First-principles data

Task: estimate the r2SCAN meta-GGA result for La3NNi in Cmcm.
Answer: crystal density 6.83 g cm⁻³, energy relative to competing phases 80 meV per atom and cohesive energy 4.91 eV/atom

Task: estimate the r2SCAN meta-GGA result for InBF4 in R3m.
Answer: crystal density 3.32 g cm⁻³, energy relative to competing phases 20 meV per atom and cohesive energy 4.72 eV/atom

In the lab, Al2S3 (P61) shows a cohesive energy of 4.59 eV per atom (heats of formation). In the lab, Al2S3 (wurtzite) shows a density of 2550 kg/m³.
Task: estimate the r2SCAN meta-GGA result for Al2S3 in Cc.
Answer: crystal density 2.34 g cm⁻³ and cohesive energy 4.44 eV/atom

Q: What does optB86b-vdW give for Cl6HZr2 in Amm2?
A: The crystal density is 3.02 g cm⁻³, the energy relative to competing phases is 79 meV per atom and the Fermi-level density of states is 0.12 per eV per atom.

Task: estimate the r2SCAN+rVV10 result for CoTaTe2 in P3m1.
Answer: crystal density 8.69 g cm⁻³ and cohesive energy 4.97 eV/atom

Q: What does GGA-PBEsol give for YZn2 in Imma?
A: The crystal density is 6.36 g cm⁻³ and the Fermi-level density of states is 0.64 per eV per atom.

Task: estimate the r2SCAN meta-GGA result for Au2H6KNa in I-4m2.
Answer: crystal density 5.90 g cm⁻³, energy relative to competing phases 39 meV per atom and cohesive energy 2.45 eV/atom

Q: What does r2SCAN+rVV10 give for VO2(OH) in Cc?
A: The crystal density is 3.48 g cm⁻³, the energy relative to competing phases is 24 meV per atom and the cohesive energy is 5.21 eV/atom.

Task: estimate the r2SCAN meta-GGA result for Sn3O2F2 in P-421c.
Answer: crystal density 4.60 g cm⁻³, energy relative to competing phases 44 meV per atom and cohesive energy 4.25 eV/atom

Task: estimate the r2SCAN meta-GGA result for TaNi3 in P21/m.
Answer: crystal density 12.36 g cm⁻³, cohesive energy 5.82 eV/atom and Fermi-level density of states 0.43 per eV per atom

In experiments on HgIn2S4 (Fd-3m), the density is 5.79 g/cm³ (spinel).
Q: What does r2SCAN+rVV10 give for HgIn2S4 in Fd-3m?
A: The crystal density is 5.74 g cm⁻³, the energy relative to competing phases is -32 meV per atom and the cohesive energy is 3.27 eV/atom.

In experiments on CLi2N2 (I4/mmm), the density is 1.51 g/cm³ (tetragonal).
Task: estimate the r2SCAN+D4 result for CLi2N2 in I4/mmm.
Answer: crystal density 1.56 g cm⁻³ and energy relative to competing phases -362 meV per atom

Task: estimate the r2SCAN meta-GGA result for Hf2SiO6 in P312.
Answer: crystal density 8.24 g cm⁻³, energy relative to competing phases 233 meV per atom and cohesive energy 7.16 eV/atom

Task: estimate the r2SCAN meta-GGA result for KHgSb in P63/mmc.
Answer: crystal density 5.78 g cm⁻³, cohesive energy 1.75 eV/atom and Fermi-level density of states 0.032 per eV per atom

Q: What does r2SCAN+rVV10 give for low-temperature Ir2LaSi2?
A: The crystal density is 11.00 g cm⁻³, the energy relative to competing phases is -87 meV per atom, the cohesive energy is 6.93 eV/atom and the Fermi-level density of states is 0.32 per eV per atom.

Q: What does r2SCAN meta-GGA give for NaAlF4 in P21/m?
A: The crystal density is 3.14 g cm⁻³, the energy relative to competing phases is 33 meV per atom and the cohesive energy is 4.94 eV/atom.

Q: What does r2SCAN+rVV10 give for NaPZn in F-43m?
A: The crystal density is 3.58 g cm⁻³, the energy relative to competing phases is 186 meV per atom and the cohesive energy is 2.47 eV/atom.

Task: estimate the r2SCAN+rVV10 result for Al3BNa4S8 in C2.
Answer: crystal density 2.23 g cm⁻³ and cohesive energy 4.18 eV/atom

Task: estimate the r2SCAN meta-GGA result for Mg3ScAl5Si3N12 in P1.
Answer: crystal density 3.24 g cm⁻³ and cohesive energy 5.62 eV/atom

Q: What does r2SCAN meta-GGA give for Tc2OsC in P63/mmc?
A: The crystal density is 13.84 g cm⁻³, the energy relative to competing phases is 101 meV per atom, the cohesive energy is 7.04 eV/atom and the Fermi-level density of states is 0.48 per eV per atom.

Q: What does r2SCAN meta-GGA give for Au3Rb3Sb2 in R-3m?
A: The crystal density is 6.73 g cm⁻³ and the cohesive energy is 2.75 eV/atom.

Q: What does r2SCAN meta-GGA give for LaAgO2 in P3m1?
A: The crystal density is 6.64 g cm⁻³ and the cohesive energy is 5.36 eV/atom.

In the lab, PdSe (P42/m) shows a density of 7.8 g/cm³.
Q: What does r2SCAN meta-GGA give for PdSe in P42/m?
A: The crystal density is 7.68 g cm⁻³, the energy relative to competing phases is -22 meV per atom, the cohesive energy is 3.70 eV/atom and the Fermi-level density of states is 0.05 per eV per atom.

Q: What does r2SCAN meta-GGA give for LiNbO6W in P3?
A: The crystal density is 6.44 g cm⁻³, the energy relative to competing phases is 35 meV per atom and the cohesive energy is 6.22 eV/atom.